DFT results

Formula, Space group, Case, Method, Average O–C bond length over 2 bonds to the defect O [Å], Total spin magnetic moment [μB]
C, Fd-3m, "interstitial O, charge 0, C2 symmetry", r²SCAN, 1.264, 0